DFT results

With DFT-HSE06, we obtain for Sr substituting for Ba (next to 3 O) in Ba6IrO2 in C2/m (1 in 18) a substitutional energy of 0.07 eV.